Calculated properties

the reaction NH3* + O* → NH2* + OH* on Ir(111) precovered with 9.7 O per nm², 1.03 nm² cell; RPBE//rev-vdW-DF2 (remark: not checked against measurements; the layer rearranges into a higher form than its reference, and a lower one may exist; the search may have missed a lower arrangement of the layer); ΔE of reaction with adsorbates at infinite separation 0.56 eV
the reaction HCOOH* + Cl* → HCOO* + HCl* on Rh(211) precovered with 5.6 Cl per nm², 1.07 nm² cell; r²SCAN+rVV10//rev-vdW-DF2 (remark: not checked against measurements; the slab's lower magnetic state isn't used); ΔE of reaction with adsorbates at infinite separation 0.33 eV